{"formula": "MoNCl3", "sg": "P-1", "case": "2D form, 1L", "xc": "N12", "calculated band gap [eV]": 1.73}
{"formula": "RbNaCuP", "sg": "P21/m", "case": "neutral P vacancy, 32-atom cell", "xc": "r2SCAN", "net spin moment of the cell [μB]": 0.989}
{"formula": "ScNbO4", "sg": "Pnc2", "case": "germanium replacing niobium, on 1 of 8 sublattice sites", "xc": "PET-OMat-S+D3(BJ) (machine-learned potential)", "substitution energy [eV]": 4.43}
{"formula": "V2FePt6", "sg": "P-62m", "xc": "mBEEF", "remark": "not the ground state; doubtful: it includes the strain energy of another functional's geometry", "formation energy [eV per atom]": -0.46}
{"formula": "LaPdZnGe2(1 0 0)", "sg": "I-4m2", "case": "film 8.4 angstroms in thickness", "xc": "PBEsol", "work function [eV]": 3.86}
{"formula": "Li2TlAlSe4", "sg": "C2", "xc": "PBEsol", "lattice constant a [Å]": 8.389, "lattice constant b [Å]": 11.34, "lattice constant c [Å]": 5.933, "density [g/cm³]": 4.669, "mean distance to the nearest neighbour [Å]": 2.466, "mean distance from Se to its 4 nearest neighbours [Å]": 2.535}
{"formula": "VRuCoGa(1 1 0)", "sg": "F-43m", "case": "film 4.1 angstroms in thickness", "xc": "PBEsol", "work function [eV]": 4.70}
{"formula": "Mo2Ir3Co3", "sg": "P-6m2", "case": "Mn substituting for Mo (site 1 of 2), 1 in 6", "xc": "r2SCAN", "density of states within about 0.4 eV of the Fermi level [states/eV per atom]": 0.803, "spin polarisation near the Fermi level [%]": -11.77, "net spin moment of the cell [μB]": 13.6, "largest spin moment on one atom [μB]": 3.297}
{"formula": "Ca2Cu4SiGe", "sg": "P-3m1", "case": "Pd substituting for Cu (next to 3 Cu and 3 Si), 1 in 16", "xc": "r2SCAN", "lattice constant a [Å]": 4.123, "lattice constant c [Å]": 9.892, "mean distance from the doped site to its 6 nearest neighbours [Å]": 2.535, "change in volume per atom [%]": 0.690}
{"formula": "Sc3NiAl5", "sg": "P31m", "case": "neutral missing aluminum atom (9-fold site), 27-atom supercell, elemental reference states", "xc": "PBEsol", "formation energy [eV]": 1.68}
{"formula": "InGa6As7", "sg": "I-4m2", "case": "antimony replacing arsenic (site 4 of 4), on 1 of 35 sublattice sites", "xc": "PBEsol+D3", "remark": "doubtful: it includes the strain energy of another functional's geometry", "substitution energy [eV]": 0.53}
{"formula": "MgZrGa6", "sg": "P4/mmm", "case": "cadmium replacing gallium (site 2 of 2), on 1 of 24 sublattice sites", "xc": "WC", "density of states within about 0.4 eV of the Fermi level [states/eV per atom]": 0.374}
{"formula": "WMo3S4Se2Te2", "sg": "P3m1", "case": "neutral selenium-on-sulfur antisite defect (site 1 of 4), 36-atom supercell, elemental reference states", "xc": "rev-vdW-DF2", "formation energy [eV]": 0.51}
{"formula": "Ra2ScWO6", "sg": "Fm-3m", "case": "tantalum replacing tungsten, on 1 of 4 sublattice sites", "xc": "r2SCAN+SOC", "substitution energy [eV]": -3.38}
{"formula": "Cr4Fe5", "sg": "I4/mmm", "xc": "SOGGA11", "density of states within about 0.4 eV of the Fermi level [states/eV per atom]": 1.093, "spin polarisation near the Fermi level [%]": 11.92, "largest spin moment on one atom [μB]": 2.046}
{"formula": "La5RuTe4", "sg": "I4/m", "xc": "PET-OMAD-S (machine-learned potential)", "volume [Å³ per atom]": 31.5}
{"formula": "rock-salt USb(1 1 0)", "case": "film 8.6 angstroms in thickness", "xc": "MACE-MPA-0 (machine-learned potential)", "surface energy [J/m²]": 1.11}
{"formula": "AlBNP(11-20)", "sg": "P3m1", "case": "film 4.7 angstroms in thickness", "xc": "HSE06", "ionization energy [eV]": 5.91}
{"formula": "LiBa2RuO6", "sg": "Fm-3m", "case": "(110) surface, 5.6 Å film", "xc": "r2SCAN", "magnetic moment [μB per atom]": 0.10}
{"formula": "La3Pd4Zn4", "sg": "C2/m", "xc": "r2SCAN+D3(BJ)-ATM", "density of states within about 0.4 eV of the Fermi level [states/eV per atom]": 0.517}
{"formula": "Co2PtAl3", "case": "(110) surface slab, thickness: approx. 8 Å, indexing: ordered cell, substitution: Si for outermost Al", "xc": "HSE06", "density of states within about 0.2 eV of the Fermi level [states/eV per atom]": 0.170, "spin polarisation near the Fermi level [%]": 46.26, "largest spin moment on one atom [μB]": 1.390}
{"formula": "NaLi2Lu3Rh3Sb3", "sg": "Imm2", "xc": "PBEsol", "shear modulus (Hill average) [GPa]": 54.31, "Young's modulus (Hill average) [GPa]": 139.3, "highest zone-centre vibration of the computed cell [cm⁻¹]": 359.0, "energy of mixing from LiLuRhSb and NaLuRhSb in the F-43m structure [meV/atom]": 5.181, "Poisson's ratio (Hill average)": 0.283, "longitudinal speed of sound in a polycrystal [km/s]": 4.288}
{"formula": "Cu8Sb", "sg": "I4/mmm", "case": "neutral H interstitial, 27-atom cell", "xc": "r2SCAN", "largest shift of a host atom [Å]": 0.058}
{"formula": "Au8CuGe2", "sg": "C2/m", "case": "(010) surface, 5.3 Å film", "xc": "PBEsol", "density of states within about 0.2 eV of the Fermi level [states/eV per atom]": 0.303}